Simulation summary

triclinic Na₂Ni(C₅O₅)₂·6H₂O (space group P1̄) was studied in r2SCAN+U+rVV10 shifted to the HSE06 gap, where its theoretical onset–gap separation (E_onset − E_gap) equals 0.04 eV, its direct-transition absorption onset at α = 10 × 10⁴ cm⁻¹ equals 2.79 eV, its coefficient of direct absorption for 589 nm light equals 0.00 per μm and its photovoltaic efficiency limit of a 0.5 μm film from direct optical transitions equals 8.4 %.

triclinic Na₆BiF₁₂ (space group P1̄) was studied in r2SCAN shifted to the HSE06 gap, where its theoretical onset–gap separation (E_onset − E_gap) equals 0.02 eV, its direct-transition absorption onset at α = 10 × 10⁴ cm⁻¹ equals 2.92 eV, its coefficient of direct absorption for 589 nm light equals 0.00 per μm and its photovoltaic efficiency limit of a 0.5 μm film from direct optical transitions equals 6.4 %.

CsTlPdBr4 (space group Pmmm) was studied in r2SCAN+rVV10 shifted to the HSE06 gap, where its theoretical onset–gap separation (E_onset − E_gap) equals 1.06 eV, its direct-transition absorption onset at α = 10 × 10⁴ cm⁻¹ equals 3.61 eV, its coefficient of direct absorption for 589 nm light equals 0.00 per μm and its photovoltaic efficiency limit of a 0.5 μm film from direct optical transitions equals 3.0 %.

K2PdBr5 (space group I4mm) was studied in r2SCAN+rVV10 shifted to the HSE06 gap, where its theoretical onset–gap separation (E_onset − E_gap) equals 0.35 eV, its direct-transition absorption onset at α = 10 × 10⁴ cm⁻¹ equals 1.40 eV, its coefficient of direct absorption for 589 nm light equals 17 per μm and its photovoltaic efficiency limit of a 0.5 μm film from direct optical transitions equals 21.7 %.